Calculated properties

Within scalar-relativistic r2SCAN, a two-atom system of uncharged Nb and Au in free space (lowest electronic state found) is found to have an energy separation of the two lowest-lying electronic configurations found at an internuclear distance of 0.8 Å of 0.08 eV, an energy separation of the two lowest-lying electronic configurations found at an internuclear distance of 0.9 Å of 0.10 eV, an energy separation of the two lowest-lying electronic configurations found at an internuclear distance of 1 Å of 0.36 eV, an energy separation of the two lowest-lying electronic configurations found at an internuclear distance of 1.1 Å of 0.63 eV, an energy separation of the two lowest-lying electronic configurations found at an internuclear distance of 1.2 Å of 0.36 eV and an energy separation of the two lowest-lying electronic configurations found at an internuclear distance of 1.3 Å of 0.01 eV.
a two-atom system of uncharged Si and Ru in free space (lowest electronic state found) was studied in scalar-relativistic r2SCAN, where its energy separation of the two lowest-lying electronic configurations found at an internuclear distance of 1.6 Å equals 0.25 eV, its energy separation of the two lowest-lying electronic configurations found at an internuclear distance of 1.8 Å equals 0.33 eV and its energy separation of the two lowest-lying electronic configurations found at an internuclear distance of 2 Å equals 0.36 eV.
a two-atom system of uncharged V and Cu in free space (lowest electronic state found) was studied in scalar-relativistic r2SCAN, where its energy separation of the two lowest-lying electronic configurations found at an internuclear distance of 0.2 Å equals 0.45 eV, its energy separation of the two lowest-lying electronic configurations found at an internuclear distance of 0.3 Å equals 0.62 eV, its energy separation of the two lowest-lying electronic configurations found at an internuclear distance of 0.4 Å equals 0.18 eV, its energy separation of the two lowest-lying electronic configurations found at an internuclear distance of 0.5 Å equals 0.08 eV, its energy separation of the two lowest-lying electronic configurations found at an internuclear distance of 0.6 Å equals 0.91 eV and its energy separation of the two lowest-lying electronic configurations found at an internuclear distance of 0.9 Å equals 0.84 eV.
Within scalar-relativistic r2SCAN, a two-atom system of uncharged Fe and W in free space (lowest electronic state found) is found to have an energy separation of the two lowest-lying electronic configurations found at an internuclear distance of 0.3 Å of 0.01 eV, an energy separation of the two lowest-lying electronic configurations found at an internuclear distance of 0.4 Å of 0.22 eV, an energy separation of the two lowest-lying electronic configurations found at an internuclear distance of 0.45 Å of 0.32 eV, an energy separation of the two lowest-lying electronic configurations found at an internuclear distance of 0.5 Å of 0.35 eV, an energy separation of the two lowest-lying electronic configurations found at an internuclear distance of 0.6 Å of 0.04 eV and an energy separation of the two lowest-lying electronic configurations found at an internuclear distance of 0.7 Å of 0.38 eV.
an isolated pair of neutral K and Hg atoms (lowest electronic state found) was studied in scalar-relativistic r2SCAN, where its energy separation of the two lowest-lying electronic configurations found at an internuclear distance of 0.3 Å equals 0.18 eV, its energy separation of the two lowest-lying electronic configurations found at an internuclear distance of 0.35 Å equals 0.35 eV, its energy separation of the two lowest-lying electronic configurations found at an internuclear distance of 0.4 Å equals 0.30 eV, its energy separation of the two lowest-lying electronic configurations found at an internuclear distance of 0.45 Å equals 0.19 eV, its energy separation of the two lowest-lying electronic configurations found at an internuclear distance of 0.5 Å equals 0.38 eV and its energy separation of the two lowest-lying electronic configurations found at an internuclear distance of 0.6 Å equals 0.43 eV.
a two-atom system of uncharged K and Ti in free space (lowest electronic state found) was studied in scalar-relativistic r2SCAN, where its energy separation of the two lowest-lying electronic configurations found at an internuclear distance of 2 Å equals 0.54 eV, its energy separation of the two lowest-lying electronic configurations found at an internuclear distance of 2.2 Å equals 0.47 eV, its energy separation of the two lowest-lying electronic configurations found at an internuclear distance of 2.4 Å equals 0.34 eV, its energy separation of the two lowest-lying electronic configurations found at an internuclear distance of 2.6 Å equals 0.23 eV and its energy separation of the two lowest-lying electronic configurations found at an internuclear distance of 2.8 Å equals 0.15 eV.
a two-atom system of uncharged Fe and Tl in free space (lowest electronic state found) was studied in scalar-relativistic r2SCAN, where its energy separation of the two lowest-lying electronic configurations found at an internuclear distance of 2.2 Å equals 0.31 eV and its energy separation of the two lowest-lying electronic configurations found at an internuclear distance of 2.4 Å equals 0.21 eV.
an isolated pair of neutral Se and Cd atoms (lowest electronic state found) was studied in scalar-relativistic r2SCAN, where its energy separation of the two lowest-lying electronic configurations found at an internuclear distance of 0.4 Å equals 0.82 eV, its energy separation of the two lowest-lying electronic configurations found at an internuclear distance of 0.45 Å equals 0.36 eV, its energy separation of the two lowest-lying electronic configurations found at an internuclear distance of 0.5 Å equals 0.13 eV, its energy separation of the two lowest-lying electronic configurations found at an internuclear distance of 0.7 Å equals 0.30 eV, its energy separation of the two lowest-lying electronic configurations found at an internuclear distance of 2.2 Å equals 0.55 eV and its energy separation of the two lowest-lying electronic configurations found at an internuclear distance of 2.4 Å equals 0.10 eV.
Within scalar-relativistic r2SCAN, a two-atom system of uncharged Te and Pt in free space (lowest electronic state found) is found to have an energy separation of the two lowest-lying electronic configurations found at an internuclear distance of 0.4 Å of 0.04 eV, an energy separation of the two lowest-lying electronic configurations found at an internuclear distance of 0.6 Å of 0.64 eV, an energy separation of the two lowest-lying electronic configurations found at an internuclear distance of 1.2 Å of 0.29 eV, an energy separation of the two lowest-lying electronic configurations found at an internuclear distance of 1.3 Å of 0.43 eV, an energy separation of the two lowest-lying electronic configurations found at an internuclear distance of 1.4 Å of 0.95 eV and an energy separation of the two lowest-lying electronic configurations found at an internuclear distance of 1.5 Å of 0.94 eV.
Within scalar-relativistic r2SCAN, a two-atom system of uncharged Pd and Re in free space (lowest electronic state found) is found to have an energy separation of the two lowest-lying electronic configurations found at an internuclear distance of 0.9 Å of 0.24 eV, an energy separation of the two lowest-lying electronic configurations found at an internuclear distance of 1 Å of 0.26 eV, an energy separation of the two lowest-lying electronic configurations found at an internuclear distance of 1.2 Å of 0.21 eV, an energy separation of the two lowest-lying electronic configurations found at an internuclear distance of 1.3 Å of 0.51 eV, an energy separation of the two lowest-lying electronic configurations found at an internuclear distance of 1.4 Å of 0.57 eV and an energy separation of the two lowest-lying electronic configurations found at an internuclear distance of 1.5 Å of 0.22 eV.
a two-atom system of uncharged Nb and Lu in free space (lowest electronic state found) was studied in scalar-relativistic r2SCAN, where its energy separation of the two lowest-lying electronic configurations found at an internuclear distance of 1.4 Å equals 0.16 eV, its energy separation of the two lowest-lying electronic configurations found at an internuclear distance of 1.5 Å equals 0.50 eV, its energy separation of the two lowest-lying electronic configurations found at an internuclear distance of 1.6 Å equals 0.51 eV, its energy separation of the two lowest-lying electronic configurations found at an internuclear distance of 1.8 Å equals 0.28 eV, its energy separation of the two lowest-lying electronic configurations found at an internuclear distance of 2 Å equals 0.21 eV and its energy separation of the two lowest-lying electronic configurations found at an internuclear distance of 2.2 Å equals 0.03 eV.
a two-atom system of uncharged Y and Nb in free space (lowest electronic state found) was studied in scalar-relativistic r2SCAN, where its energy separation of the two lowest-lying electronic configurations found at an internuclear distance of 0.3 Å equals 0.83 eV, its energy separation of the two lowest-lying electronic configurations found at an internuclear distance of 0.4 Å equals 0.36 eV, its energy separation of the two lowest-lying electronic configurations found at an internuclear distance of 1 Å equals 0.41 eV, its energy separation of the two lowest-lying electronic configurations found at an internuclear distance of 1.2 Å equals 0.14 eV, its energy separation of the two lowest-lying electronic configurations found at an internuclear distance of 1.4 Å equals 0.49 eV and its energy separation of the two lowest-lying electronic configurations found at an internuclear distance of 1.5 Å equals 0.58 eV.